Calculated properties

| Compound | Case | Method | Remark | Binding energy Eb of the phosphorus 2p3/2 level with respect to the vacuum level of the surface without adsorbates (calibrated to one measured line) [eV] | ΔEB(P 2p3/2) relative to the substrate line [eV] |
|---|---|---|---|---|---|
| clean (110) surface of InP | surface P atom (bonded to In, and to 3 O of the adsorbate; 0.5 Å above the adsorbate-free surface's top heavy atom) beside reacted RuO4 (split into O3Ru (on In and P) and O (on In and P)), coverage 0.68 per nm² | PBEsol ΔSCF on r²SCAN+rVV10 geometries | its lab check passed, but had no case like this; other products may be lower | 137.11 | 3.60 |